Calculated properties

Sc3Cd2In (P4/mmm) (-1.2% biaxial strain in the (100) plane) was studied in PBEsol, where its density of states within about 0.2 eV of the Fermi energy equals 0.997 states/eV per atom, its elastic strain energy equals 1.092 meV per atom and its mean in-plane stress σ∥ (positive = tensile) equals -0.652 GPa.
MgAuSb (F-43m) (+2% biaxial strain in the (001) plane, other dimensions held) was studied in HSE06, where its density of states within about 0.2 eV of the Fermi energy equals 0.111 states/eV per atom, its elastic strain energy equals 8.913 meV per atom and its mean in-plane stress σ∥ (positive = tensile) equals 3.044 GPa.
tetragonal CrIr (P4/mmm) was studied in GAM (remark: doubtful: a missing or small moment may come from starting with too little spin, or none), where its density of states within about 0.2 eV of the Fermi energy equals 0.995 states/eV per atom, its mean Fermi velocity ⟨vF⟩ equals 3.925 10⁵ m/s, its G_Hill equals 197.6 GPa, its E_Hill equals 482.1 GPa, its c11 equals 653.7 GPa and its c12 equals 16.00 GPa.
Within PBEsol, orthorhombic FeNiPt2 (Imm2) is found to have a density of states within about 0.2 eV of the Fermi energy of 0.974 states/eV per atom, a mean Fermi velocity ⟨vF⟩ of 2.793 10⁵ m/s, an electron spin polarization in an energy window around EF of -43.42 % and a largest local magnetic moment (spin contribution) of 3.025 μ_B.
Within HSE06, orthorhombic Ag3I6Rb (Cmmm) is found to have a density of states within about 0.2 eV of the Fermi energy of 0.237 states/eV per atom.
Nb3Mo5 (P4/mmm) was studied in LDA+SOC, where its density of states within about 0.2 eV of the Fermi energy equals 0.481 states/eV per atom.
Within r2SCAN, orthorhombic BiSc4Se3 (Pmmm) (+1.2% strain applied along the [010] axis) is found to have a density of states within about 0.2 eV of the Fermi energy of 0.566 states/eV per atom, an elastic strain energy of 1.581 meV per atom and a uniaxial normal stress (compression negative) of 1.905 GPa.
Within WC, tetragonal Ge2NiRuSr (I-4m2) (ε_biax = +1.6% in the (100) plane) is found to have a density of states within about 0.2 eV of the Fermi energy of 0.379 states/eV per atom.
orthorhombic AgLa2Mg4Pt (Amm2) was studied in r2SCAN+SOC, where its density of states within about 0.2 eV of the Fermi energy equals 0.522 states/eV per atom.
Within HSE12, cubic CdCu4Zr (F-43m) is found to have a density of states within about 0.2 eV of the Fermi energy of 0.111 states/eV per atom, a G_Hill of 63.88 GPa, an E_Hill of 163.7 GPa, a c11 of 196.5 GPa, a c12 of 88.68 GPa and a c44 of 71.56 GPa.
Within SCAN, tetragonal NbNiRu2 (P4/mmm) is found to have a density of states within about 0.2 eV of the Fermi energy of 0.792 states/eV per atom and a mean Fermi velocity ⟨vF⟩ of 4.391 10⁵ m/s.
hexagonal Ca3Ga3Ge2Pd (P-62m) ((0001) biaxial strain, ε∥ = +3%, ε⊥ = 0) was studied in LAK, where its density of states within about 0.2 eV of the Fermi energy equals 0.297 states/eV per atom.
Within optB86b-vdW, Zr3ZnP (Cmcm) is found to have a density of states within about 0.2 eV of the Fermi energy of 0.759 states/eV per atom.
Ni2AuSn4 (R-3m) (at 2.5 GPa) was studied in WC, where its density of states within about 0.2 eV of the Fermi energy equals 0.370 states/eV per atom.
Within WC, rhombohedral AlHfS2 (R-3m) is found to have a density of states within about 0.2 eV of the Fermi energy of 0.417 states/eV per atom.
orthorhombic Lu3MgRh3Zn2 (Amm2) (same cell size and shape as MgY3Rh3Zn2) was studied in WC, where its density of states within about 0.2 eV of the Fermi energy equals 0.507 states/eV per atom.